Calculations on the reaction N-H* + EtI → N-C2H5* + HI (EtI = iodoethane) on amorphous Si3N4 with 4.3 NH2 and 4.3 NH per nm² (1.16 nm² cell) with r2SCAN+rVV10 (remark: one patch of a glass that a learned potential made; the slab has a lower form) yield a d<sub>TS</sub>(H–I) of the bond formed in the reaction of 2.98 Å, a d<sub>TS</sub>(C–N) of the bond formed in the reaction of 2.20 Å, a N–H separation at the saddle point for the bond that breaks of 1.01 Å, a C–I separation at the saddle point for the bond that breaks of 2.81 Å, a lower bound on the imaginary frequency of the transition state of 341 cm-1 and a zero-point vibrational energy (ZPVE) correction to the transition-state energy vs separated reactants of 0.01 eV.